Computed values

r2SCAN+rVV10 gives the etch step COF2(g) → COF (on 1 O) + F (on 1 Ge) (COF2 breaking its C-F bond) on rutile-structured GeO2 (110) surface without adsorbates (1.07 nm² surface cell) (remark: sensitive to the slab's thickness) a scissile F–C bond length in the transition structure of 1.57 Å and a lower limit on the imaginary-mode frequency νi at the saddle point of 309 cm⁻¹.